DFT results

compound  space group  theory  elastic constant C44 [GPa]  Poisson's ratio (Hill average)  longitudinal speed of sound in a polycrystal [km/s]  transverse speed of sound in a polycrystal [km/s]  elastic Debye temperature [K]
tetragonal Al4IrSi2Sr  P4/mmm, tetragonal  PET-OMAD-S (machine-learned potential)  65.02  0.250  5.608  3.236  405.8
tetragonal Al2Bi3In2P  P-4m2, tetragonal  DFT (PBEsol)  25.61  0.305  3.410  1.807  190.2
ZrTiSi  P-62m  PET-MAD-S 1.6 (machine-learned potential)  87.78  0.253  6.335  3.644  461.2
tetragonal CaGePd2Si  I4mm, tetragonal  MACE-MPA-0 (machine-learned potential)  36.76  0.337  4.526  2.242  284.1